First-principles data

Crystal  Method  Remark  Thermochemical threshold at 0 K [eV]
gas-phase dissociative ionization e⁻ + SnH3(SiMe3) → SnH3⁺ + SiMe3 + 2 e⁻  ωB97M-V//ωB97X-D3(BJ)  not checked against measurements  10.55
dissociative electron attachment to gas-phase MoHCl₄ yielding Cl⁻ and MoHCl₃  PBE0-D3(BJ)//ωB97X-D3(BJ)  not checked against measurements  -1.18